At the hybrid DFT (HSE06) level, an Al vacancy near the interface of pseudomorphic Al0.5Ga0.5N on GaN(0001) (1.0 Å into the Al0.5Ga0.5N from interface 2, the N face, (000-1), of GaN against Al0.5Ga0.5N, at a site bonded to 4 N) (remark: one site in one model; a metastable level; the defect moves or rebonds away from this site; not converged with the cell's size; this method missed its lab check) shows a Fermi level position above the GaN VBM where the stable charge state changes between +3 and +2 of 0.98 eV, a conduction band minimum of GaN minus the (+3/+2) charge transition level of 2.23 eV, a Fermi level position above the Al0.5Ga0.5N VBM where the stable charge state changes between +3 and +2 of 1.35 eV and a conduction band minimum of Al0.5Ga0.5N minus the (+3/+2) charge transition level of 2.80 eV.
At the DFT (r2SCAN) level, V_O in a-In-Ga-Zn-O (In:Ga:Zn = 2:1:2) (Fermi level at the conduction band edge, relative to ½O2) (remark: a learned potential made the glass; not checked against measurements) shows a standard deviation among samples of the formation energy at the energetically most favorable site, charge +2 of 0.22 eV.
At the DFT-PBEsol level, the band of the Mo-O stretch of O bonded to Mo and two Ru (one mode per cell) at the reacting site after the step MoO2Cl2 → MoO2Cl* + Cl* on Ru(0001), with a quarter layer of O in hcp hollows (2×2) (1.0 nm² surface cell) (remark: such values missed their lab check in r2SCAN+rVV10; the product may have lower forms) shows a vibrational frequency in the harmonic approximation of 524 cm-1.
According to rev-vdW-DF2, CHC(O)CHC(CH)O* + O* → CHC(O)CC(CH)O* + OH* on Ir(100) (remark: not checked against measurements) has a reaction energy at infinite separation of the adsorbed species of -0.42 eV.
According to rev-vdW-DF2//r2SCAN+rVV10, the removal of one surface atom as H2O(g) on rearranged form of hydroxylated tetragonal SrTiO3(001), SrO-ended, with OH that bridge two Sr and lattice OH, after adsorbing 6.6 HCl per nm² (1.21 nm² cell) (remark: not checked against measurements; a rebuilt layer, which a real surface needn't reach; an upper bound) has a removal energy of the most easily removed site found, with surface species providing any ligands of 1.02 eV.
According to r2SCAN + harmonic transition-state theory, the oxygen vacancy (V_O) close to the interface of indium-terminated InP(001) with Al2O3 (1.1 Å into the amorphous Al2O3 from interface 1, the upper cation-terminated (001) face of InP against Al2O3, total charge +1, reaction: H in the O vacancy → the vacancy + H on a nearby anion) (remark: one path at one site in one model; the end is hardly a minimum; the products have a lower arrangement; the end differs between HSE06 and r2SCAN; only H's modes are counted, with one too many at the saddle; no tunnelling; not checked against measurements) has a deuterium kinetic isotope effect (k_H/k_D) for the backward reaction at 125 °C of 1.0 and a deuterium kinetic isotope effect (k_H/k_D) for the backward reaction at 400 °C of 1.0.
At the LC-ωPBE-D3(BJ)/SMD//B3LYP-D4 level, the aqueous oxidation of the Si-As bond of SiH2(OH)-AsH2 (a cluster model of arsenic-doped silicon) by ClO⁻ (oxidation by a one-step mechanism, 1 mol dm⁻³ etchant, 3 explicit water molecules added) (remark: this method missed its lab check; only the oxidant's O transfer was searched, and its Cl transfer may be much faster) shows a maximum Gibbs energy rise from the reactants or any minimum to a later transition state at 25 °C of 40.7 kJ/mol and a log10 of the pseudo-first-order Eyring rate constant per bond in s⁻¹ at 25 °C and 1 mol/L etchant of 5.7.
At the LAK on r2SCAN geometries level, an O atom (bonded to 1 In and 2 Ga; 3.43 Å from the defect) at an O vacancy with one H 2.6 Å away (charge -1; as H on metal; the missing O was bonded to 1 In and 2 Ga; the metals nearest to the vacant site are Ga at 1.4 Å, In at 1.9 Å, Ga at 2.1 Å, Zn at 3.1 Å and Ga at 3.4 Å) in non-crystalline In–Ga–Zn oxide with [In]:[Ga]:[Zn] = 1:4:1 (remark: such values missed their lab check; a learned potential made the glass; metals trap two of the electrons, and in HSE06 such forms are almost never as stable as charge +1) shows a ¹⁷O NMR quadrupolar coupling parameter C_Q of 4.88 MHz.
According to DFT (r2SCAN), an H atom (neighbours Zn at 1.74 Å (which has 4 O), In at 1.82 Å (5 O); nearest O at 2.49 and 2.52 Å) at interstitial H (charge -1; as H on metal; nearest metals Zn at 1.7 Å, In at 1.8 Å, Zn at 2.7 Å, Zn at 2.8 Å and Zn at 3.0 Å) in non-crystalline In–Ga–Zn oxide with [In]:[Ga]:[Zn] = 2:1:3 (remark: such values missed their lab check, which had only other elements; a learned potential made the glass; usually not the lowest form at this charge; includes a lasting rearrangement of the glass) has a NQCC C_Q for ²H of 0.076 MHz and a η (EFG) of 0.01.
At the DD-PBE0 on HSE06 geometries level, substitutional Mo on the Zn site (Mo_{Zn}) in ZnO (zinc monoxide) (charge +2, spin 1, about C3v symmetry, nucleus: O with 4 Zn at 1.92 to 1.99 Å, 4.35 Å from the atom with the most spin, mean of 6 alike) shows a ¹⁷O Fermi contact term of -1.00 MHz, an electron–nuclear dipolar coupling constant T for ¹⁷O (A∥ = A_iso + 2T) of -0.26 MHz, an eQV_zz/h at the ¹⁷O nucleus of -0.57 MHz and a Voronoi atomic spin population ρ of 0.002 electrons.
According to DFT-PBEsol, the band of the Al-O stretch of OH bonded to two Al and Hf (mixed with the C-C stretch of CH3 bonded to C; one mode per cell) at the reacting site after the step O-H* + Hf(MeCp)2Me(OMe) → O-Hf(MeCp)2(OMe)* + CH4 on hydroxyl-terminated α-Al2O3(0001) (15.3 μ-OH/nm²) (1.4 nm² surface cell) (remark: not checked against measurements; the product may have lower forms; rough, from few k-points) has an IR intensity per cell summed over both in-plane directions of 52 km/mol.
At the hybrid DFT (HSE06) level, amorphous gallium zinc oxide (5:1 Ga:Zn) with one O replaced by Cl (O site, pre-defect bonds 1.81/1.92 Å to Ga and 2.02 Å to Zn, E_F = E_C, vs. ½Cl2 and ½O2) (remark: a learned potential made the glass; not checked against measurements; one site in one model) shows a ΔE_f (charge +1) of 2.75 eV.